Calculated properties

## NiAu2Sb6 (11-20) (P-31m), t_film = 13.6 Å
HSE results
remark: doubtful: it includes the strain energy of another functional's geometry
γ_surf: 0.55 J/m²

## Cu11Sb3 (Pm), neutral V_Sb center (site 1 of 3), supercell of 28 atoms
HSE results
D(E) averaged from about 0.4 eV below to about 0.4 eV above E_F: 0.210 states/eV per atom

## RhNi (100) (I41/amd), t_film = 3.6 Å
HSE results
remark: doubtful: it includes the strain energy of another functional's geometry
γ_surf: 1.35 J/m²

## ordered Si0.5Ge0.5 (C2), neutral V_Ge center (site 3 of 3), in the germanium-rich limit, using a cell of 30 atoms
r²SCAN results
defect formation enthalpy ΔH_f: 3.59 eV